formula; system; theory; remark; result
surface reaction CH₃C(O)₂CHC(CH)O(ads) + O(ads) → CH₃C(O)₂CHC(C)O(ads) + OH(ads) on Mo(110); -; r2SCAN+rVV10//rev-vdW-DF2; not checked against measurements; energy of reaction with all species adsorbed separately 0.78 eV
bond cleavage in MoO(NH)Cl₃* yielding MoO(NH)Cl₂* and Cl* on the Mo/N-terminated (001) facet of β-phase Mo₂N; -; RPBE//rev-vdW-DF2; this method puts whole depositions too far uphill; energy of reaction with all species adsorbed separately -0.72 eV
BPSG dielectric containing three boron and two phosphorus atoms per 14 silicon atoms (represented by Si₂₈B₆P₄O₇₅); reaction P-O + H2 → P-H + H-O of one molecule with one P-O bond, lowest found in a search over such bonds; r2SCAN on r2SCAN+rVV10 geometries; "the same calculation in r2SCAN+rVV10 missed its lab check on reaction energies; the glass is a bond-switching model"; energy of the product minus that of the free molecule plus the empty glass -0.12 eV
splitting of surface-bound Si₂H₆ into adsorbed SiH₃SiH₂ and one hydrogen adatom on the silicon-terminated (112) face of tetragonal MoSi₂ precovered with 7.3 oxygen atoms per square nanometer; 1.24 nm² cell; rev-vdW-DF2; "not checked against measurements; the surface itself rearranges; the layer rearranges into a lower form than its reference; the layer has a lower arrangement that the search missed; may include a further rebuilding of the surface"; energy of reaction with all species adsorbed separately -0.80 eV
non-crystalline SiO₂ with 4.1 surface OH groups per square nanometer; "reaction O-H* + TiCl4 → O-TiCl3* + HCl at a full inhibitor layer of bis(dimethylamino)dimethylsilane (bound by SiMe2(NMe2)2 + H* → SiC4H12N* + C2H7N; 2.1 per nm²), less one molecule per cell,, 1.45 nm² cell"; optB88-vdW//r2SCAN+rVV10; "not checked against measurements; one patch of a glass that a learned potential made; the reference layer relaxed to a lower form; the slab has a lower form"; "final-state energy with products adsorbed, relative to reactants at infinite separation -0.19 eV; reaction energy from the separated reactants to the separated products 0.10 eV"
clean Si(001)-2x1 with its in-plane lattice constant changed by −3.0%; reaction 2 P (top layer) → P2(g) + a dimer vacancy (desorption of a group V dimer) at the two atoms of one dimer (bare P and bare P), 2.22 nm² cell; HSE06-D3(BJ)//r2SCAN+rVV10; not checked against measurements; reaction energy with products at infinite separation 5.05 eV
the reaction Al(N(CH3)2)(acac)* → Al(N(CH3)2)* + acac* on Al/Ir-terminated IrAl(110); acac: acetylacetonate; RPBE//rev-vdW-DF2; this method puts whole depositions too far uphill; energy of reaction with all species adsorbed separately 1.33 eV
elementary step SiFI₂* + * → SiFI* + I* on NbSi₂(10-12) with Si termination; -; r2SCAN+rVV10//rev-vdW-DF2; not checked against measurements; energy of reaction with all species adsorbed separately -0.56 eV
CH₃N(C)CHCH(O)N(CH)CH₃(ads) → CH₃N(C)CH(O)CHN(C)CH₃(ads) + H(ads) on the Co(0001) surface; -; optB88-vdW//rev-vdW-DF2; not checked against measurements; energy of reaction with all species adsorbed separately -0.61 eV
Ru(0001) with 4.0×10¹⁴ F/cm² on its terrace; etch step *RuO2F + *F → RuO2F2(g) (the Ru is an adatom, and takes F from the terrace), 1.01 nm² cell; RPBE//r2SCAN+rVV10; not checked against measurements; ΔE_rxn (to separated products) 3.32 eV
scission of surface-bound CCCC into surface-bound CCC and a carbon adatom on the Al termination of Al₃Ta(110); -; rev-vdW-DF2; not checked against measurements; energy of reaction with all species adsorbed separately -0.49 eV
the reaction CH3CH(CH3)O* → CH3C(CH3)O* + H* on Rh(111); -; rev-vdW-DF2; not checked against measurements; energy of reaction with all species adsorbed separately -0.10 eV
dissociation of adsorbed BO into adsorbed B and O on Al-terminated Al₃Ti(110); -; rev-vdW-DF2; "not checked against measurements; the surface itself rearranges"; energy of reaction with all species adsorbed separately 0.29 eV
the reaction RuHCl(CO)3* → RuCl(CO)3* + H* on Al-terminated RuAl(100); -; optB88-vdW//rev-vdW-DF2; this method puts whole depositions too far uphill; energy of reaction with all species adsorbed separately -0.04 eV
the reaction AlH2(dmap)* → AlH(dmap)* + H* on Al-terminated θ-CuAl2(001); dmap: 1-dimethylamino-2-propoxide; rev-vdW-DF2; this method puts whole depositions too far uphill; energy of reaction with all species adsorbed separately 0.32 eV
clean (100) surface of TiN; "reaction [C2H3O2]* + Mo(PhEt)2 → [C2H3O2]Mo(PhEt)* + PhEt (Mo(PhEt)2 = bis(ethylbenzene)molybdenum) at a full inhibitor layer of acetic acid (bound by AcOH → C2H3O2* + ½ H2; 5.6 per nm²), less one molecule per cell,, 1.78 nm² cell"; rev-vdW-DF2//r2SCAN+rVV10; not checked against measurements; "final-state energy with products adsorbed, relative to reactants at infinite separation -0.96 eV; reaction energy from the separated reactants to the separated products -0.61 eV"